First-principles data

GeAs2Te4 [R-3m, #166], Sb substitutional on As, 1 in every 8 substituted
functional: HSE
calculated widest gap near the Fermi level: 0.536 eV
calculated gap between filled and empty levels: 0.536 eV

V2GaC [P63/mmc], Cl substituting for C, 1 in 8
functional: GGA-PBEsol
substitution energy: 3.17 eV

intermetallic Fe3PtPd2 [Pmmm, #47], (110) surface plane, d_slab = 4.3 Å
functional: PET-OMat-S (machine-learned potential)
surface energy: 1.63 J/m2

intermetallic BaSr3Cu2 [C2/m, #12]
functional: HSE
remark: doubtful: it includes the strain energy of another functional's geometry
energy of formation: -0.04 eV/atom